Task: estimate the DFT (r2SCAN) result for C14 ZrMn2.
Answer: density of electronic states g(E) within roughly 0.4 eV on either side of the Fermi level 1.222 states/eV per atom

Q: What does optB88-vdW give for Ge4 S5 Se2 Te1 in Cm?
A: The enthalpy of formation is -0.21 eV/atom.